Compound & Symmetry & Theory & Remark & Result \\
\hline
Y₄MgAuZn₂ intermetallic & R-3m, #166 & DFT (r2SCAN) & metallic, and in good metals electrons carry most of the heat & bulk over shear modulus 2.06; longitudinal sound speed 4.15 km/s; transverse sound speed 2.26 km/s; mean sound speed 2.52 km/s; Debye temperature 261 K; minimum lattice thermal conductivity 0.58 W/(m K) \\
Ca₃La₂Y₂ intermetallic & Cmmm, #65 & DFT (r2SCAN) & - & electrons per atom (filled shells, La 5d) 2.6; band centre from the Fermi level (filled shells, La 5d) -0.87 eV; electrons per atom (filled shells, La 4f) 0.1; band centre from the Fermi level (filled shells, La 4f) -0.53 eV; electrons per atom (filled shells, Y 4d) 1.9; band centre from the Fermi level (filled shells, Y 4d) -0.69 eV \\
Hf₂Mn intermetallic & Fd-3m, #227 & DFT (r2SCAN) & metallic, and in good metals electrons carry most of the heat & bulk over shear modulus 1.61; longitudinal sound speed 3.89 km/s; transverse sound speed 2.27 km/s; mean sound speed 2.52 km/s; Debye temperature 280 K; minimum lattice thermal conductivity 0.66 W/(m K) \\
ScMg₂Zr₄ intermetallic & Cmmm, #65 & DFT (r2SCAN) & - & colour CIELAB (L*) 81; colour CIELAB (a*) 0.00; colour CIELAB (b*) 0.00; colour CIELAB (C*) 0.00 \\
Ga₂SeO₆ & P4₂/mnm, #136 & DFT (r2SCAN) & - & distance to the next valence band 0.38 eV \\
CaPdGa2Al & Imm2 & DFT (r2SCAN) & - & states at the Fermi level per eV per atom of its element (Ca 3d) 0.32; states at the Fermi level per eV per atom of its element (Pd 4d) 0.19; states at the Fermi level per eV per atom of its element (Ga 4s) 0.042; states at the Fermi level per eV per atom of its element (Ga 4p) 0.38; states at the Fermi level per eV per atom of its element (Al 3p) 0.31 \\
LiGa4I5 & I4 & r²SCAN+rVV10 & - & hole mass (in the ab plane) 0.63 m_e; hole mass (along c) 0.35 m_e \\
ScPtZn4 & Pmma & DFT (r2SCAN) & - & plasma frequency 4.72 eV; rms Fermi velocity 6.01 ×10⁵ m/s; resistivity times mean free path 14.1 ×10⁻¹⁶ Ω m²; lowest plasma frequency 4.20 eV; highest plasma frequency 5.13 eV; resistivity times mean free path along best axis 11.7 ×10⁻¹⁶ Ω m² \\
SrCa₂YSe₄ (strontium calcium yttrium selenide) & P2/m, #10 & r²SCAN+rVV10 & - & states at the Fermi level per eV per atom of its element (Sr 4d) 0.27; states at the Fermi level per eV per atom of its element (Ca 3d) 0.25; states at the Fermi level per eV per atom of its element (Y 4d) 0.98; states at the Fermi level per eV per atom of its element (Se 4p) 0.037 \\
ZrTiRh6 & P63/mmc & DFT (r2SCAN) & - & electrons per atom (filled shells, Zr 4d) 3.0; band centre from the Fermi level (filled shells, Zr 4d) -3.08 eV; electrons per atom (filled shells, Ti 3d) 2.7; band centre from the Fermi level (filled shells, Ti 3d) -2.09 eV; electrons per atom (filled shells, Rh 4d) 8.2; band centre from the Fermi level (filled shells, Rh 4d) -2.77 eV \\
TiBi intermetallic & P6₃/mmc, #194 & DFT (r2SCAN) & - & field gradient Vzz (Ti) -5.15 ×10²¹ V/m²; field gradient's asymmetry (Ti) 0.01; quadrupole coupling size (Ti) 30.7 MHz; highest NQR line (Ti) 6.59 MHz; field gradient Vzz (Bi) 7.06 ×10²¹ V/m²; field gradient's asymmetry (Bi) 0.51 \\
CeRhAs (cerium rhodium arsenide) & Pnma, #62 & DFT (r2SCAN) & - & energy above hull 0.0 meV/atom; cohesive energy 5.35 eV/atom; density 8.69 g/cm³ \\
Ta₃CrB₈ (tantalum chromium boride) & P6/mmm, #191 & DFT (r2SCAN) & - & states at Fermi level with spin-orbit coupling 0.23 per eV per atom; cohesive energy with spin-orbit coupling 6.91 eV/atom \\
LaTaSn intermetallic & P4/nmm, #129 & DFT (r2SCAN) & - & magnetisation 0.091 T; spin polarisation at Fermi level 38 % \\
AgZnSn intermetallic & I4/mmm, #139 & DFT (r2SCAN) & - & interband ε2 (3 eV) 9.0; interband ε2 (5 eV) 3.3 \\
MgMnSc₄S₈ (magnesium manganese scandium sulfide) & R3m, #160 & DFT (r2SCAN) & - & mean Bader basin volume (Mg) 6.5 Å³; mean Bader basin volume (Mn) 11.5 Å³; mean Bader basin volume (Sc) 10.6 Å³; mean Bader basin volume (S) 30.4 Å³ \\
CaYPd & I4mm & DFT (r2SCAN) & - & width of hyperbolic range 0.00 eV; mean interband ε2 from 800 to 2500 nm 25 \\
HgSn₂Bi₂ intermetallic & C2/m, #12 & hybrid DFT (HSE06) & - & theoretical band gap with spin-orbit coupling 0.00 eV \\
HfPd₆Au intermetallic & P4/mmm, #123 & DFT (r2SCAN) & - & mean interband ε2 from 800 to 2500 nm 35 \\
Nb₃Ga₂N (niobium gallium nitride) & P4₁32, #213 & DFT (r2SCAN) & - & interband ε2 (3 eV) 16; interband ε2 (5 eV) 12 \\
ZrInAl2 & I-4m2 & DFT (r2SCAN) & - & nearest neighbours (In–Al) 2.85 Å; nearest neighbours (Zr–Al) 2.85 Å \\
C₁₁H₁₂Cl₃N₂O₂PS & P-1, #2 & r²SCAN+rVV10 & - & electrons per atom (filled shells, C 2p) 2.8; band centre from the valence band top (filled shells, C 2p) -5.27 eV; electrons per atom (filled shells, H 1s) 0.7; band centre from the valence band top (filled shells, H 1s) -6.26 eV; electrons per atom (filled shells, P 3p) 1.7; band centre from the valence band top (filled shells, P 3p) -5.56 eV \\
CuFeCm₂O₆ & P2₁/c, #14 & r²SCAN+U & - & energy above hull 13 meV/atom; density 10.21 g/cm³; net moment 3 μB per formula unit; formation energy with spin-orbit coupling -2.458 eV/atom \\
C₅H₁₂F₅N₂P & Cc, #9 & r²SCAN+rVV10 & - & energy above hull 154 meV/atom; cohesive energy 4.16 eV/atom; density 1.80 g/cm³ \\